{"formula": "Si–O bond cleavage in Si(OH)₃-OH by HF with H₃O⁺ in aqueous solution", "case": "3 further explicit waters, etchant at 1 mol/L, its parts already together, associative path", "xc": "r2SCAN-D4/SMD//B3LYP-D4", "remark": "this method missed its lab check; the change with temperature is unreliable", "per-bond log10 TST rate (rate in s⁻¹) for 1 M preassociated etchant at T = 80 °C": 3.3}
{"formula": "amorphous mixed oxide of indium, gallium and zinc in the atomic proportions 2:2:1", "case": "Ga atom (bonded to 4 O at 1.84 to 1.88 Å), defect-free, quenched sample 6", "xc": "r2SCAN meta-GGA", "remark": "such values missed their lab check; a learned potential made the glass", "NQCC C_Q for Ga-71 [MHz]": 15.6, "electric field gradient asymmetry parameter": 0.73}
{"formula": "gas-phase reaction InH2(tBu) → InH + isobutane", "xc": "CCSD(T)//ωB97M-V", "remark": "not checked against measurements; the program warned about an electronic state", "ΔH‡_298K for a single step [kJ mol⁻¹]": 187.3}
{"formula": "quartz (silicon(IV) oxide)", "sg": "P3₂21", "case": "Pt dopant on a Si site (Pt_Si), charge +1, spin 1/2, about C2 symmetry", "xc": "HSE06 hybrid DFT", "remark": "the ground state is unsure", "net unpaired spin on all oxygen atoms combined [electrons]": 0.58, "net unpaired spin on all platinum atoms combined [electrons]": 0.42, "net unpaired spin on all silicon atoms combined [electrons]": 0.00}
{"formula": "disordered RuO₂ on Ru(0001) with an OH density of 3.8 nm⁻² (ruthenium native-oxide model)", "case": "MoOCl4 adsorbed, 1.57 nm² cell", "xc": "transition-state theory on optB88-vdW//r2SCAN+rVV10", "remark": "not checked against measurements; includes a rearrangement of the surface; its electronic state is in doubt; one patch of a glass that a learned potential made; with estimated vibrations", "Arrhenius activation energy of molecular desorption at 250 °C [eV]": 2.06, "log10 of the molecular desorption rate constant in s⁻¹ at 150 °C": -6.2, "log10 of the molecular desorption rate constant in s⁻¹ at 250 °C": -1.5, "log10 of the molecular desorption rate constant in s⁻¹ at 350 °C": 1.7, "log10 of the molecular desorption rate constant in s⁻¹ at 450 °C": 4.0}
{"formula": "organosilicate glass (SiCOH) with CH2 as a quarter of its bridges (modelled as Si32C16O48H32)", "case": "one Kr atom, at one cell's bottleneck, in a ring of 10 Si, 3 C and 7 O atoms, centred 1.6 Å from the nearest atom of the undisturbed glass, closest contact Kr to H 2.42 Å, at the transition state", "xc": "r2SCAN+rVV10", "remark": "the glass is a bond-switching model", "highest harmonic vibrational wavenumber of the guest in the rigid glass [cm-1]": 170, "2nd largest harmonic wavenumber of the guest species with the host immobilized [cm-1]": 90}
{"formula": "sapphire (aluminum(III) oxide)", "case": "Hf dopant on an Al site (Hf_Al), charge 0, spin 1/2, about C3 symmetry, nucleus: O with 4 Al at 1.86 to 1.98 Å, 3.3 Å from the atom with the most spin, mean of 3 alike", "xc": "PBEsol on HSE06 geometries", "isotropic part of the ¹⁷O hyperfine tensor [MHz]": -37.7, "¹⁷O axial hyperfine parameter b with A∥ = a + 2b [MHz]": -1.68, "CQ(¹⁷O) [MHz]": 2.12, "Voronoi spin population of the atom [electrons]": 0.035}
{"formula": "threefold-coordinated C atom with one dangling bond and three Si neighbours, near the interface between SiO₂ and the polar (0001) and (000-1) faces of 4H-SiC (model no. 3)", "case": "0.7 Å into the 4H-SiC from interface 2, the C face, (000-1), of 4H-SiC against SiO2, total charge 0, reaction: C• + H2 → C-H + H", "xc": "r2SCAN+rVV10", "remark": "one path at one site in one model; the same calculation in HSE06 missed its lab check", "ΔE‡ (forward) [eV]": 0.29, "back-reaction barrier, Eb,rev [eV]": 0.18, "reaction energy, ΔE [eV]": 0.12}
{"formula": "bare Ru(0001) surface relative to amorphous SiO₂ with 4.1 OH nm⁻²", "case": "initial uptake of tricarbonyl(trimethylenemethane)ruthenium after the inhibitor (dimethylamino)trimethylsilane (100 Pa; a full layer wherever it stays), precursor at 10 Pa", "xc": "transition-state theory on r2SCAN+rVV10 (no better than guessing on published processes)", "remark": "this method missed its lab check on sticking probabilities; first steps on ideal surfaces, not a film's selectivity; one patch of a glass that a learned potential made; the limits are for a further step that takes 1 s or no time; the reference surface relaxed to a lower form; the slab has a lower form; this approach missed its lab check on selectivity; uptake on Ru(0001) is rough; uptake on SiO2 is rough", "lower limit of log_10[R_uptake(Ru(0001))/R_uptake(SiO₂)] at 150 °C": 19.2, "lower limit of log_10[R_uptake(Ru(0001))/R_uptake(SiO₂)] at 250 °C": 15.5, "upper limit of log10(R_Ru(0001)/R_SiO₂) for uptake at 150 °C": 22.8, "upper limit of log10(R_Ru(0001)/R_SiO₂) for uptake at 250 °C": 20.4}
{"formula": "aqueous conversion of [Bi(NH3)2(H2O)6]³⁺ (dodecahedral, singlet) to [Bi(NH3)2(H2O)4]³⁺ (pentagonal pyramidal, singlet)", "case": "balanced by liquid water", "xc": "ωB97M-V/SMD//B3LYP-D4 with no outer waters", "remark": "not checked against measurements", "standard free energy change ΔG° at 25 °C [kJ mol⁻¹]": 3.2}
{"formula": "monoclinic (P21/c) HfO2 with Al on 12.5% of the cation sites and F on 6.25% of the anion sites", "case": "stress-free, one quasi-random Hf28Al4O60F4 cell", "xc": "r2SCAN+rVV10", "remark": "not checked against measurements", "calculated Eg (counting any defect levels) [eV]": 4.74}
{"formula": "Li₂PtGa", "sg": "F-43m", "xc": "DFT (PBEsol)", "remark": "not checked against measurements", "EPC constant λ": 0.407, "transport EPC constant λtr": 0.415, "logarithmically averaged phonon energy ħω_log [meV]": 13.0}